Simulation summary

At the hybrid DFT (HSE06) level, Sb incorporated on the In sublattice in ZB indium monophosphide (μ_tot(q = +1) = 1 μB, μ_tot(q = 0) = 0 μB) shows a transition level above valence band (+1/0) of 1.16 eV and a transition level below conduction band (+1/0) of 0.19 eV.
At the DFT (r2SCAN) level, Ca on Al's site next to Zn on Al's site in wurtzite AlN (space group P63mc) (in its lowest form at each charge) (remark: not checked against measurements) shows a transition level above valence band (0/-1) of 0.51 eV, a pressure coefficient of the transition level's height above the valence band (0/-1) of 2 meV/GPa and a pressure coefficient of the transition level's depth below the conduction band (0/-1) of 40 meV/GPa.